Computed values

Calculations on the (010) facet of Au1 Ca4 N2 Sn1 in Amm2, No. 38 (5.2 Å thick film) with PBEsol yield an E$_{surf}$ of 1.13 J/m^2.

Calculations on the (010) facet of Al2 In1 Sb3 in Cc, No. 9 (20.0 Å thick film) with r²SCAN+D3(BJ) yield an E$_{surf}$ of 0.68 J/m^2.

Calculations on the (110) facet of As1 Ni5 in C2/m, No. 12 (12.2 Å thick film) with r²SCAN+rVV10 yield an E$_{surf}$ of 2.04 J/m^2.

With SevenNet-0 (machine-learned potential), we obtain for the (0001) surface of Mg7In2 in P-31m (7.8 Å film) an E$_{surf}$ of 0.46 J/m^2.

Calculations on the (11$\bar{2}$0) facet of Ba1 La2 Pt1 in R$\bar{3}$m, No. 166 (6.3 Å thick film) with PBEsol yield an E$_{surf}$ of 0.75 J/m^2.

With HSE06, we obtain for the (100) facet of Al1 Ir4 in I4/m, No. 87 (9.0 Å thick film) (remark: doubtful: it includes the strain energy of another functional's geometry) an E$_{surf}$ of 3.33 J/m^2.

Calculations on the (100) facet of Mo10 W1 in C2/m, No. 12 (14.3 Å thick film) with PBEsol yield an E$_{surf}$ of 3.38 J/m^2.

With PBEsol, we obtain for the (010) facet of Au5 Cu1 in Amm2, No. 38 (5.7 Å thick film) an E$_{surf}$ of 1.08 J/m^2.

Calculations on the (100) surface of YAg2GaAl in P4/nmm (6.2 Å film) with r²SCAN yield an E$_{surf}$ of 1.28 J/m^2.

With PBEsol, we obtain for the (010) facet of Al1 Ga1 S1 Se2 in Cc, No. 9 (11.5 Å thick film) an E$_{surf}$ of 0.38 J/m^2.

With r²SCAN, we obtain for the (11$\bar{2}$0) facet of F6 Pd1 Rb1 in R$\bar{3}$m, No. 166 (7.7 Å thick film) an E$_{surf}$ of 0.12 J/m^2.

Calculations on the (100) facet of tetragonal perovskite cesium strontium chloride (3.9 Å thick film) with PBEsol yield an E$_{surf}$ of 0.26 J/m^2.

Calculations on the (11$\bar{2}$0) facet of Cu1 In1 Sn1 in R$\bar{3}$m, No. 166 (4.5 Å thick film) with r²SCAN yield an E$_{surf}$ of 0.65 J/m^2.

Calculations on the (11-20) surface of BaAuSn in P63/mmc (4.7 Å film) with r²SCAN yield an E$_{surf}$ of 0.65 J/m^2.

Calculations on the (001) surface of TaRh2 in Cmcm (5.8 Å film) with PBEsol yield an E$_{surf}$ of 2.86 J/m^2.

Calculations on the (010) surface of HfCoSi in Pnma (7.6 Å film) with vdW-DF2 yield an E$_{surf}$ of 2.02 J/m^2.

With PET-MAD-S 1.6 (machine-learned potential), we obtain for the (010) surface of Ga2AlP3 in Cc (5.8 Å film) an E$_{surf}$ of 1.01 J/m^2.

With r²SCAN, we obtain for the (001) facet of Cr1 La2 O6 in C2/c, No. 15 (12.0 Å thick film) an E$_{surf}$ of 0.73 J/m^2.

With LDA, we obtain for the (110) surface of Cs3IrH6 in Fm-3m (6.3 Å film) (remark: doubtful: it includes the strain energy of another functional's geometry) an E$_{surf}$ of 0.30 J/m^2.

Calculations on the (100) surface of NpCuPO in P4/nmm (5.6 Å film) with SevenNet-0 (machine-learned potential) yield an E$_{surf}$ of 1.17 J/m^2.

With HSE06, we obtain for the (110) facet of Al3 Ni1 Ru2 in P4/mmm, No. 123 (4.2 Å thick film) (remark: doubtful: it includes the strain energy of another functional's geometry) an E$_{surf}$ of 2.44 J/m^2.

Calculations on the (100) facet of Te4 V1 in P4/mcc, No. 124 (12.7 Å thick film) with r²SCAN (remark: doubtful: it includes the strain energy of another functional's geometry) yield an E$_{surf}$ of 0.11 J/m^2.

Calculations on the (11-20) surface of Co3Cu in R-3m (4.9 Å film) with r²SCAN yield an E$_{surf}$ of 2.39 J/m^2.

Calculations on the (100) surface of YScAs in P4/nmm (6.1 Å film) with MACE-MPA-0 (machine-learned potential) yield an E$_{surf}$ of 1.02 J/m^2.